First-principles data

am-SiO2 with a surface F concentration of 4.1 at./nm², N atom (bonded to 2 C and Hf; N-C 1.44 to 1.46 Å, N-Hf 2.03 Å) of intact adsorbed HfCp(NMe2)3, coverage 0.69 per nm² by r²SCAN ΔSCF on r²SCAN+rVV10 geometries (remark: not checked against measurements; one small patch, and a learned potential made the glass; the surface is metastable, as it has a lower form) → N 1s core-level shift (CLS) vs. N bonded to 2 C and Hf in gas-phase CpHf(NMe2)3, averaged over 3 such atoms 0.70 eV, ΔBE_initial(N 1s) vs. N bonded to 2 C and Hf in gas-phase HfCp(NMe2)3, 3-atom mean 1.33 eV, relaxation contribution to the N 1s BE shift relative to N bonded to 2 C and Hf in the free HfCp(NMe2)3 molecule, a mean over 3 such atoms -0.63 eV
a-HfO2 (6.7 OH/nm²), N atom (bonded to 2 C and Ta, and to Hf of the surface) of intact adsorbed Ta(NMe2)5, coverage 0.84 per nm² by r²SCAN ΔSCF on r²SCAN+rVV10 geometries (remark: not checked against measurements; one small patch, and a learned potential made the glass; a bond of the surface opens) → core-level N 1s binding-energy shift relative to N bonded to 2 C and Ta in gaseous Ta(NMe2)5, a mean over 5 such atoms -0.29 eV, initial-state part of the N 1s shift relative to N bonded to 2 C and Ta in gaseous Ta(NMe2)5, a mean over 5 such atoms 0.53 eV, final-state (screening) part of the N 1s shift relative to N bonded to 2 C and Ta in gaseous Ta(NMe2)5, a mean over 5 such atoms -0.82 eV
SiO2 on Si3N4, N atom (bonded to 3 Si at 1.71 to 1.76 Å; 6.6 Å from the defect's centre; 2.9 Å into the amorphous Si3N4 from the interface) at interstitial O (charge -2; 0.8 Å into the amorphous SiO2 from the interface) in a stack by PBEsol ΔSCF on HSE06 geometries (remark: atoms' shifts narrowly missed their lab check; one small model of the interface; atoms move off their sites; not converged with the cell's size) → N 1s binding energy shift relative to the average inside the defect-free amorphous Si3N4 -0.77 eV, initial-state N 1s CLS vs. the mean line of the defect-free a-Si3N4 interior -0.96 eV